We ran PBEsol on α-PbO2-type TiO2 with 2 In for Ti and 1 O vacancy in 8 formula units (lowest arrangement found, stress-free) (remark: the same calculation in r2SCAN+rVV10 missed its lab check; the α-PbO2-type cell is partly reconstructed; these methods wrongly put other TiO2 phases below rutile; the α-PbO2-type cell's phonons weren't tested) and found that its E − E_rutile is 22.2 meV per formula unit.